Computed values

Formula; System; Theory; Remark; Result
amorphous In-Ga-Zn oxide (In:Ga:Zn = 1:2:1); "O atom (bonded to 1 In, 1 Ga and 1 Zn; 3.26 Å from the defect) at an O vacancy holding one H (charge +1; as H on metal; the missing O was bonded to 1 In, 1 Ga and 1 Zn; nearest metals Ga at 1.8 Å, Zn at 2.3 Å, In at 2.6 Å, Ga at 3.2 Å and Zn at 3.3 Å)"; HSE06 on r2SCAN geometries; "such values missed their lab check; a learned potential made the glass"; ¹⁷O NMR quadrupolar coupling parameter C_Q 5.16 MHz
amorphous 1:3:6 indium-gallium-zinc oxide; "O atom (bonded to 2 Ga and 2 Zn; 3.11 Å from the defect) at an O vacancy (charge 0; the missing O was bonded to 4 Zn; nearest metals Zn at 1.6 Å, Zn at 1.8 Å, Zn at 1.9 Å, Zn at 2.6 Å and Ga at 3.5 Å)"; LAK on r2SCAN geometries; "such values missed their lab check; a learned potential made the glass"; ¹⁷O NMR quadrupolar coupling parameter C_Q 3.48 MHz
amorphous oxide of In and Zn in the atomic ratio 1:5; "O atom (bonded to 1 In and 3 Zn; to 1 In and 2 Zn without the defect; 2.98 Å from the defect) at an O vacancy (charge 0; the missing O was bonded to 2 In and 2 Zn; nearest metals In at 1.7 Å, Zn at 1.9 Å, Zn at 2.1 Å, In at 2.9 Å and Zn at 3.2 Å)"; r²SCAN; "such values missed their lab check; a learned potential made the glass; it may ionize in a larger cell; the sign means little, as η is near 1"; "¹⁷O NMR quadrupolar coupling parameter C_Q -1.29 MHz; η_Q 0.90"
amorphous oxide of Ga and Zn in the atomic ratio 1:5; "O atom (bonded to 1 Ga and 2 Zn; 2.64 Å from the defect) at an O vacancy with one H 2.3 Å away (charge -1; as H on metal; the missing O was bonded to 2 Ga and 1 Zn; the metals nearest to the vacant site are Ga at 1.6 Å, Ga at 1.8 Å, Zn at 2.5 Å, Zn at 2.9 Å and Zn at 3.3 Å)"; LAK on r2SCAN geometries; "such values missed their lab check; a learned potential made the glass; metals trap two of the electrons, and in HSE06 such forms are almost never as stable as charge +1"; ¹⁷O NMR quadrupolar coupling parameter C_Q 4.62 MHz
amorphous 2:1:2 indium-gallium-zinc oxide; O atom (bonded to 1 In, 1 Ga and 1 Zn at 1.85 to 2.06 Å), quenched, defect-free, sample ID 5; r²SCAN; "such values missed their lab check; a learned potential made the glass"; "¹⁷O NMR quadrupolar coupling parameter C_Q 3.95 MHz; η_Q 0.58"
amorphous oxide of In and Zn in the atomic ratio 5:1; "O atom (bonded to 3 In; to 4 In without the defect; 2.70 Å from the defect) at an O vacancy holding two H (charge +2; as one H on metal and a hydroxyl; the missing O was bonded to 2 In and 1 Zn; nearest metals Zn at 1.9 Å, In at 2.3 Å, In at 2.5 Å, Zn at 2.7 Å and In at 3.4 Å)"; LAK on r2SCAN geometries; "such values missed their lab check; a learned potential made the glass"; ¹⁷O NMR quadrupolar coupling parameter C_Q 5.36 MHz
amorphous oxide of Ga and Zn in the atomic ratio 2:1; "O atom (bonded to 3 Ga; 3.94 Å from the defect) at interstitial H (charge -1; as a hydroxyl; nearest metals Zn at 2.3 Å, Ga at 2.5 Å, Ga at 3.1 Å, Zn at 3.4 Å and Ga at 3.4 Å)"; LAK on r2SCAN geometries; "such values missed their lab check; a learned potential made the glass; metals trap two of the electrons"; ¹⁷O NMR quadrupolar coupling parameter C_Q 3.56 MHz
amorphous 1:4:1 indium-gallium-zinc oxide; O atom (bonded to 1 In and 2 Ga at 1.81 to 2.15 Å), quenched, defect-free, sample ID 6; r²SCAN; "such values missed their lab check; a learned potential made the glass"; "¹⁷O NMR quadrupolar coupling parameter C_Q 5.16 MHz; η_Q 0.52"